Computed values

According to PBEsol + a wind-force scattering model, the exchange of a solute Sn atom with a neighboring W vacancy in W [Im-3m] (2.74 Å hop along (0.5, 0.5, 0.5) in fractional coordinates) (remark: the same calculation in r2SCAN missed its lab check; its sign is often wrong in transition metals) has a wind effective valence times resistivity, K, with the current parallel to the atomic jump (negative sign for a wind force along the electron flow) of 43 micro-ohm cm.

According to r²SCAN-D4/SMD//B3LYP-D4, SiF3–OSiF3 + H2O (aqueous Si–O cleavage, SiO2 cluster model) (associative mechanism, in pure water, 3 extra water molecules treated explicitly) (remark: this method missed its lab check; in ωB97M-V/SMD it lies below a neighboring minimum, so is no barrier from that side) has a TS2 free energy referenced to the free reactants (H-transfer step, T = 25 °C) of -17.9 kJ/mol.

According to ωB97X-D3(BJ), gaseous InCl3(NMe3) (name: trichloro(trimethylamine)indium) has a zero-point vibrational energy of 3.482 eV.

According to rev-vdW-DF2, CHC(CF3)O adsorbed on the Ir(211) surface has a total net Bader charge summed over the adsorbate atoms of -0.51 e, a ΔΦ_ads at an area of 1.09 nm² per adsorbate of 0.13 eV and a highest-frequency harmonic mode of the adsorbate of 3000 cm-1.

At the r²SCAN+rVV10//rev-vdW-DF2 level, the reaction (EtCp)* + O* → cyclo[C(CHCH3)CHCHCHCH]* + OH* on Ru(0001) (remark: not checked against measurements) shows a reaction energy at infinite separation of the adsorbed species of 0.13 eV.

According to dielectric-dependent range-separated hybrid r²SCAN, Mo on S's site beside a vacancy of S across the layer in free-standing monolayer 2H-MoS2 (remark: such values missed their lab check) has a charge-state transition level (1+/0) referenced to the VBM of 0.85 eV, a charge-state transition level (1+/0) under the CBM of 1.91 eV, a (+1/0) charge transition level relative to the vacuum level of -5.81 eV, a charge-state transition level (0/1-) referenced to the VBM of 2.14 eV, a charge-state transition level (0/1-) under the CBM of 0.61 eV and a (0/-1) charge transition level relative to the vacuum level of -4.52 eV.

According to r²SCAN-D4//ωB97X-D3(BJ), gaseous RhCl3⁺ (quartet, cation of: rhodium trichloride) (remark: a ground state's spin is unsure) has a ΔE_elec (doublet − quartet) of 0.28 eV.

According to transition-state theory on rev-vdW-DF2//r²SCAN+rVV10, HfI4 adsorbed on a full inhibitor layer of butylphosphonic acid (bound by BuPO3H2 + OH* → PC4H10O3* + H2O; 3.3 per nm²), less one molecule per cell, on amorphous HfO2 with 6.7 OH per nm² (1.19 nm² cell, gas at 10 Pa) (remark: not checked against measurements; one patch of a glass that a learned potential made; with estimated vibrations) has a lg θeq for molecular adsorption at 250 °C, with no reactions considered of -2.0.